amorphous HfO2 surface with F at an areal density of 6.7 atoms/nm², O atom (bonded to H and C, and to Hf of the surface; donating an H bond to F) of intact adsorbed EtOH, adsorbed at an areal density of 0.84/nm² by r2SCAN+rVV10 (remark: one small patch, and a learned potential made the glass; the surface is metastable, as it has a lower form; a bond of the surface opens) -> O–H bond length 0.98 angstrom, O–C bond length 1.45 angstrom, adsorbate–surface O–Hf bond length 2.20 angstrom, H···F distance of the donated hydrogen bond 1.65 angstrom, height along the surface normal, measured from the adsorbate-free slab's topmost heavy atom -0.7 angstrom
hydroxyl-terminated wurtzite ZnO(0001) with bridging OH at a surface density of 5.6 nm⁻², O atom (in C5H13InNO; bonded to H and In, and to Zn of the surface; accepting an H bond from O) of the adsorbed product of the step O-InMe(dmp)* + H2O → O-In(OH)(dmp)* + CH4 (earlier: InMe2(dmp) binds at O-H and loses Me as CH4; dmp = 3-dimethylaminopropyl), adsorbed at an areal density of 0.92/nm² by r2SCAN+rVV10 (remark: the slab has an unscreened polarization field; the product may have lower forms) -> O–H bond length 0.97 angstrom, O–In bond length 2.29 angstrom, adsorbate–surface O–Zn bond length 2.02 angstrom, H-to-acceptor distance in the hydrogen bond received from oxygen 2.25 angstrom, height along the surface normal, measured from the adsorbate-free slab's topmost heavy atom 0.6 angstrom